Computed values

Q: What does RPBE//rev-vdW-DF2 give for the CH₃O adlayer on the Si-terminated HfSi(210) surface (b < c < a) (1.07 nm² surface supercell) (remark: not checked against measurements; the surface itself rearranges; lies above a mixture of thinner and denser layers in rev-vdW-DF2; may be far too high, as forms that rebuild the surface were set aside)?
A: The ΔEf per adsorbate at θ = 13.1 nm⁻² (ref. CH₄(g), H₂O(g), H₂(g)) is 1.86 eV.

Q: What does PBEsol (partly with r2SCAN force constants) + T-matrix and Boltzmann transport give for Cu on Al's site in zinc-blende AlAs (space group F-43m) (charge -2, no free-carrier scattering, 1e20 defects/cm³) (remark: the same calculation in r2SCAN missed its lab check on dopants that give free carriers; the defect's scattering is probably a little low)?
A: The LTC at room temperature with the defect modelled solely by changes in interatomic force constants is 48.4 W m-1 K-1.

Task: estimate the r2SCAN+rVV10 result for a free-standing (111) slab of polar orthorhombic (Pca21) Hf₀.₅Zr₀.₅O₂ with 8 cation layers (spontaneous polarization along c, Hf/Zr/Hf/Zr plane sequence, 4 H₂O/45 Å² adsorbed on each face, 1 H⁺/45 Å² shifted from the + face to the − face) (remark: not checked against measurements).
Answer: ECN of cation layer 7 from the P+ surface 6.7 and ECN of cation layer 8 from the P+ surface 6.7

Task: estimate the rev-vdW-DF2//r2SCAN+rVV10 result for an inhibitor layer of acetic acid (bound by AcOH + OH* → C2H3O2* + H2O) on native oxide of tungsten, modeled as amorphous WO₃ with 4.1 OH per nm² (1.46 nm² surface unit cell) (remark: r2SCAN+rVV10 missed its lab check on layers' densities and losses; another form might fill its gaps; one patch of a glass that a learned potential made).
Answer: saturation uptake per unit area, until sites run out or further molecules gain over 0.5 eV less than the first 2.7 molecules per nm²